rev-vdW-DF2 gives adsorbed IrF on Ir(111) with preadsorbed N at 3.9 atoms/nm² (surface cell area 1.03 nm²) (remark: this method missed its lab check on clean surfaces) a formation energy (against Ir(s), HF(g) and H2(g)) of 1.35 eV and a change in adsorption energy from the clean surface (positive if weaker) of 0.65 eV. rev-vdW-DF2 gives the band of the Si-N stretch of NH2 bonded to Si (3 modes per cell) at the reacting site before the step N-H* + RuCp2 → N-Ru(C5H5)* + CpH on β-Si3N4(0001) with 6.0 NH2 and 6.0 NH per nm² (1.5 nm² cell) a mean length of the stretching bonds of 1.741 Å. r2SCAN-D4/SMD//B3LYP-D4 gives the aqueous cleavage of the Sn-N bond of SnF3-NHSn(OH)3 (a cluster model of the oxidised surface of a nitride of Sn) by acid hydrolysis with H3O⁺ (3 further explicit waters, etchant at 1 mol/L, hydrolysis) (remark: this method missed its lab check; the metal has fewer neighbors than in many solids, so may react far more easily than its film; the metal may hold too few waters; ωB97M-V's barriers on metals are below measured ones; forms with a further bridge, which can be much lower, were left out) a Gibbs energy barrier at 25 °C (largest rise from the reactants or any minimum reached first) of 92.3 kJ/mol and a log10 of the Eyring rate per bond in s⁻¹ (25 °C, 1 mol/L of etchant) of -3.4. transition-state theory with Eckart tunneling on PBE0-D3(BJ)//ωB97X-D3(BJ) gives the gas-phase ligand exchange V(N(CH3)2)4 + SiH2Cl2 → V(N(CH3)2)3Cl + SiH2ClN(CH3)2 (remark: not checked against measurements; part of the path wasn't followed, so the barrier may be higher) a log10 of the rate constant in cm³ molecule⁻¹ s⁻¹ (100 °C, high-pressure limit) of -20.0, a log10 of the rate constant in cm³ molecule⁻¹ s⁻¹ (200 °C, high-pressure limit) of -19.2, a log10 of the rate constant in cm³ molecule⁻¹ s⁻¹ (300 °C, high-pressure limit) of -18.6 and a log10 of the rate constant in cm³ molecule⁻¹ s⁻¹ (400 °C, high-pressure limit) of -18.2. rev-vdW-DF2 gives the reaction H2O* → OH* + H* on Si-terminated tetragonal WSi2(112) precovered with 14.5 O per nm² (1.24 nm² cell) (remark: this method missed its lab check on clean surfaces' barriers; the layer has a lower arrangement that the search missed; the surface itself rearranges; the layer rearranges into a higher form than its reference, and a lower one may exist; may include a further rebuilding of the surface; only an estimate, as no saddle converged) an energy of the transition state less that on the clean surface, both relative to the gas of 0.20 eV. DD-PBE0 on HSE06 geometries gives a Zr atom occupying a La lattice site complexed with an O-site vacancy (ZrLa–VO) in A-type La2O3 (O site, CN = 4 (La), d_avg = 2.39 Å, ~C_3v, Q = -2, S = 3/2) a net spin on all the La atoms of 1.74 electrons, a net spin on all the O atoms of 0.93 electrons and a net spin on all the Zr atoms of 0.33 electrons. transition-state theory on RPBE with PBEsol's prefactor gives a single Mn adatom at a square-microfacet (A-type) step on the Pd(111) surface (remark: the same calculation in r2SCAN+rVV10 missed its lab check on barriers; the slab's magnetism may be an artefact; only a scale, as the barrier is under 3 kT) a rate per path of hopping on the terrace (250 °C) of 2.7e+11 s⁻¹ and a rate per path of hopping on the terrace (400 °C) of 4.4e+11 s⁻¹. PBEsol ΔSCF on r2SCAN geometries gives Al on B's site next to O on N's site in h-BN (space group P63/mmc) (at the measured lattice, charge +1, atom: Al with 3 N at 1.74 to 2.01 Å and 1 O at 1.79 Å, part of the defect) (remark: such values missed their lab check, which had only other elements) a core-level Al 2p binding-energy shift (relative to Al on B's site at charge 0) of 2.01 eV.